Calculated properties

| crystal | system | functional | remark | result |
|---|---|---|---|---|
| unsupported 6-cation-layer HfO2 (001) slab cleaved from the antipolar Pbca phase | Miller indices referred to a 10.0 × 5.2 × 5.0 Å cell, under +1.5% biaxial strain, clean surfaces | r2SCAN+rVV10 | not checked against measurements | surface energy per unit area (mean of both faces, relative to the equally strained crystal) 2.20 J m⁻²; energy with respect to strain-free monoclinic bulk (P21/c) 661.1 meV per cation; bulk energy difference ΔE (equally strained parent crystal minus unstrained monoclinic P21/c) 47.6 meV per cation; magnitude of the vacuum-level offset between the two faces 0.00 eV |
| free-standing (112) slab of tetragonal (P42/nmc) ZrO2 with 8 cation layers | indexed in a 3.6 × 3.6 × 5.2 Å basis, double-sided NH3 adsorption, 1 per side per 37 Å² cell | PBEsol on r2SCAN+rVV10 geometries | not checked against measurements; it may have no barrier to the lower form; only metastable | surface energy per unit area (mean of both faces, relative to the crystal and free NH3 at 0 K) 0.96 J m⁻²; energy with respect to the bulk monoclinic (P21/c) phase and isolated NH3 at 0 K 356.6 meV per cation; average adsorption energy E_ads per NH3 molecule, referenced to the clean slab (negative if favourable) -1.446 eV |
| vacuum-separated Hf0.5Zr0.5O2 (100) slab containing 6 cation layers and constructed from the monoclinic structure (space group P21/c) | layered Hf/Zr ordering, 2 adsorbed HCl per face, 27 Å² surface cell | one-shot HSE06 on r2SCAN+rVV10 orbitals and geometries | not checked against measurements | surface energy per unit area (mean of both faces, relative to the crystal and free HCl at 0 K) -0.08 J m⁻²; energy with respect to the bulk monoclinic (P21/c) phase and isolated HCl at 0 K -22.5 meV per cation; average adsorption energy E_ads per HCl molecule, referenced to the clean slab (negative if favourable) -1.538 eV |